Calculated properties

With r2SCAN, we obtain for rhombohedral ordered In0.25Ga0.75Ni [#166] ([11-20] axis strained by +4.5%, remaining dimensions unchanged) a mean nearest-neighbor separation of 2.468 Å, a minimum first-shell distance around Ga of 2.385 Å and a longest Ga bond length in the first coordination shell of 2.627 Å.
With r2SCAN, we obtain for trigonal Ba3CaSn2O9 [#164] (-3% biaxial strain in (10-10), no Poisson relaxation) a mean nearest-neighbor separation of 2.202 Å, a minimum first-shell distance around Ba of 2.896 Å and a longest Ba bond length in the first coordination shell of 3.011 Å.
With r2SCAN, we obtain for orthorhombic Ir3B2 [#74] ([001] axis strained by -1.5%, remaining dimensions unchanged) a mean nearest-neighbor separation of 2.105 Å, a minimum first-shell distance around Ir of 2.056 Å and a longest Ir bond length in the first coordination shell of 2.307 Å.
Calculations on monoclinic CdTeSe2 [#12] with rev-vdW-DF2 (remark: doubtful) yield a mean nearest-neighbor separation of 2.710 Å, an a-axis length of 7.472 Å and a mean distance between the cadmium site and the 2 closest atoms of 2.668 Å.